Simulation summary

Formula; Case; Functional; Remark; Zinc-67 quadrupolar coupling C_Q [MHz]; EFG tensor asymmetry
InGaZnO₄ (amorphous, quench rate = 270 K/ps); "Zn atom (bonded to 6 O; 3.65 Å from the defect) at interstitial H (charge -1; as H on metal; nearest metals Zn at 1.7 Å, In at 1.9 Å, Zn at 2.6 Å, Ga at 2.8 Å and Ga at 3.0 Å)"; r2SCAN meta-GGA; "such values missed their lab check; a learned potential made the glass; usually not the lowest form at this charge"; -23.2; 0.05